Computed values

* monoclinic Sr3CdTa2O9 (C2): r²SCAN ΔE(VB1–VB2) 0.11 eV
* MgZr2 (R-3m): r²SCAN formation enthalpy 0.04 eV atom⁻¹
* tetragonal ordered Rb0.5K0.5Au2P (I-4m2): r2SCAN+rVV10 volume 30.2 Å^3/atom
* cubic CaIrF6 (Fm-3m): r²SCAN mass density 3.94 g/cm3